Computed values

According to r²SCAN, CdThMo3O12 (space group P63/m) has a 298 K rms displacement ⟨u_c²⟩^(1/2) of cadmium atoms of 0.075 angstrom, a u_rms,⊥c(Cd, 298 K) of 0.105 angstrom, a 298 K rms displacement ⟨u_c²⟩^(1/2) of thorium atoms of 0.070 angstrom, a u_rms,⊥c(Th, 298 K) of 0.079 angstrom, a 298 K rms displacement ⟨u_c²⟩^(1/2) of molybdenum atoms of 0.084 angstrom and a u_rms,⊥c(Mo, 298 K) of 0.083 angstrom. According to r²SCAN, calcium-ferrite-type CaGa₂O₄ (space group Pnma, #62) has a root-mean-square displacement of oxygen atoms along a at 298 K of 0.068 angstrom, a root-mean-square displacement of oxygen atoms along b at 298 K of 0.065 angstrom and a 298 K rms displacement ⟨u_c²⟩^(1/2) of oxygen atoms of 0.067 angstrom. At the r²SCAN level, Na₄NpO₅ (space group I4/m, #87) shows a 298 K rms displacement ⟨u_c²⟩^(1/2) of sodium atoms of 0.091 angstrom, a u_rms,⊥c(Na, 298 K) of 0.118 angstrom, a 298 K rms displacement ⟨u_c²⟩^(1/2) of neptunium atoms of 0.058 angstrom, a u_rms,⊥c(Np, 298 K) of 0.070 angstrom, a 298 K rms displacement ⟨u_c²⟩^(1/2) of oxygen atoms of 0.085 angstrom and a u_rms,⊥c(O, 298 K) of 0.090 angstrom. According to r²SCAN+U, double perovskite Ca₂CrTaO₆ has a root-mean-square displacement of tantalum atoms along a at 298 K of 0.052 angstrom, a root-mean-square displacement of tantalum atoms along b at 298 K of 0.051 angstrom, a 298 K rms displacement ⟨u_c²⟩^(1/2) of tantalum atoms of 0.052 angstrom, a root-mean-square displacement of oxygen atoms along a at 298 K of 0.074 angstrom, a root-mean-square displacement of oxygen atoms along b at 298 K of 0.076 angstrom and a 298 K rms displacement ⟨u_c²⟩^(1/2) of oxygen atoms of 0.076 angstrom. At the r²SCAN level, Ge(SeO₃)₂ (space group P2₁/c, #14) shows a root-mean-square displacement of germanium atoms along a at 298 K of 0.066 angstrom, a root-mean-square displacement of germanium atoms along b at 298 K of 0.083 angstrom, a 298 K rms displacement ⟨u_c²⟩^(1/2) of germanium atoms of 0.075 angstrom, a root-mean-square displacement of selenium atoms along a at 298 K of 0.076 angstrom, a root-mean-square displacement of selenium atoms along b at 298 K of 0.088 angstrom and a 298 K rms displacement ⟨u_c²⟩^(1/2) of selenium atoms of 0.081 angstrom. According to r²SCAN, MgGa₂SiN₄ (space group I4̄2m, #121) has a 298 K rms displacement ⟨u_c²⟩^(1/2) of magnesium atoms of 0.074 angstrom, a u_rms,⊥c(Mg, 298 K) of 0.064 angstrom, a 298 K rms displacement ⟨u_c²⟩^(1/2) of gallium atoms of 0.060 angstrom, a u_rms,⊥c(Ga, 298 K) of 0.057 angstrom, a 298 K rms displacement ⟨u_c²⟩^(1/2) of silicon atoms of 0.053 angstrom and a u_rms,⊥c(Si, 298 K) of 0.053 angstrom. At the r²SCAN level, BaZnF₄ (space group Cmc2₁, #36) shows a root-mean-square displacement of fluorine atoms along a at 298 K of 0.122 angstrom, a root-mean-square displacement of fluorine atoms along b at 298 K of 0.142 angstrom and a 298 K rms displacement ⟨u_c²⟩^(1/2) of fluorine atoms of 0.127 angstrom. At the r²SCAN+rVV10 level, Sc₄Bi₃Te (space group Cmmm, #65) shows a root-mean-square displacement of tellurium atoms along a at 298 K of 0.091 angstrom, a root-mean-square displacement of tellurium atoms along b at 298 K of 0.091 angstrom and a 298 K rms displacement ⟨u_c²⟩^(1/2) of tellurium atoms of 0.091 angstrom. According to r²SCAN, Mg₃Se₂S (space group Immm, #71) has a root-mean-square displacement of sulfur atoms along a at 298 K of 0.085 angstrom, a root-mean-square displacement of sulfur atoms along b at 298 K of 0.091 angstrom and a 298 K rms displacement ⟨u_c²⟩^(1/2) of sulfur atoms of 0.085 angstrom. At the r²SCAN level, NaGdO₂ (space group I4₁/amd, #141) shows a 298 K rms displacement ⟨u_c²⟩^(1/2) of sodium atoms of 0.206 angstrom, a u_rms,⊥c(Na, 298 K) of 0.084 angstrom, a 298 K rms displacement ⟨u_c²⟩^(1/2) of gadolinium atoms of 0.069 angstrom, a u_rms,⊥c(Gd, 298 K) of 0.068 angstrom, a 298 K rms displacement ⟨u_c²⟩^(1/2) of oxygen atoms of 0.090 angstrom and a u_rms,⊥c(O, 298 K) of 0.079 angstrom. At the r²SCAN level, Al₂Sn(BO₃)₂F₂ (space group I4₁/amd, #141) shows a 298 K rms displacement ⟨u_c²⟩^(1/2) of aluminum atoms of 0.077 angstrom, a u_rms,⊥c(Al, 298 K) of 0.068 angstrom, a 298 K rms displacement ⟨u_c²⟩^(1/2) of tin atoms of 0.069 angstrom, a u_rms,⊥c(Sn, 298 K) of 0.098 angstrom, a 298 K rms displacement ⟨u_c²⟩^(1/2) of boron atoms of 0.078 angstrom and a u_rms,⊥c(B, 298 K) of 0.072 angstrom. At the r²SCAN level, KAgZrSeS₂ (space group P2₁/m, #11) shows a root-mean-square displacement of zirconium atoms along a at 298 K of 0.111 angstrom, a root-mean-square displacement of zirconium atoms along b at 298 K of 0.086 angstrom, a 298 K rms displacement ⟨u_c²⟩^(1/2) of zirconium atoms of 0.105 angstrom, a root-mean-square displacement of selenium atoms along a at 298 K of 0.128 angstrom, a root-mean-square displacement of selenium atoms along b at 298 K of 0.112 angstrom and a 298 K rms displacement ⟨u_c²⟩^(1/2) of selenium atoms of 0.107 angstrom. According to r²SCAN, Na₂ZnSiO₄ (space group Pc, #7) has a root-mean-square displacement of sodium atoms along a at 298 K of 0.128 angstrom, a root-mean-square displacement of sodium atoms along b at 298 K of 0.121 angstrom, a 298 K rms displacement ⟨u_c²⟩^(1/2) of sodium atoms of 0.114 angstrom, a root-mean-square displacement of zinc atoms along a at 298 K of 0.092 angstrom, a root-mean-square displacement of zinc atoms along b at 298 K of 0.089 angstrom and a 298 K rms displacement ⟨u_c²⟩^(1/2) of zinc atoms of 0.088 angstrom. According to r²SCAN, Nb₄AlC₃ MAX phase has a 298 K rms displacement ⟨u_c²⟩^(1/2) of niobium atoms of 0.050 angstrom, a u_rms,⊥c(Nb, 298 K) of 0.049 angstrom, a 298 K rms displacement ⟨u_c²⟩^(1/2) of aluminum atoms of 0.060 angstrom, a u_rms,⊥c(Al, 298 K) of 0.097 angstrom, a 298 K rms displacement ⟨u_c²⟩^(1/2) of carbon atoms of 0.060 angstrom and a u_rms,⊥c(C, 298 K) of 0.058 angstrom. According to r²SCAN+rVV10, ZnN₄H₈Cl₂ (space group C2/m, #12) has a root-mean-square displacement of zinc atoms along a at 298 K of 0.153 angstrom, a root-mean-square displacement of zinc atoms along b at 298 K of 0.127 angstrom, a 298 K rms displacement ⟨u_c²⟩^(1/2) of zinc atoms of 0.098 angstrom, a root-mean-square displacement of nitrogen atoms along a at 298 K of 0.136 angstrom, a root-mean-square displacement of nitrogen atoms along b at 298 K of 0.128 angstrom and a 298 K rms displacement ⟨u_c²⟩^(1/2) of nitrogen atoms of 0.108 angstrom. At the r²SCAN+rVV10 level, ordered Cd₀.₂₅Zn₀.₇₅Se (space group Amm2, #38) shows a root-mean-square displacement of cadmium atoms along a at 298 K of 0.136 angstrom, a root-mean-square displacement of cadmium atoms along b at 298 K of 0.130 angstrom, a 298 K rms displacement ⟨u_c²⟩^(1/2) of cadmium atoms of 0.129 angstrom, a root-mean-square displacement of zinc atoms along a at 298 K of 0.118 angstrom, a root-mean-square displacement of zinc atoms along b at 298 K of 0.121 angstrom and a 298 K rms displacement ⟨u_c²⟩^(1/2) of zinc atoms of 0.119 angstrom.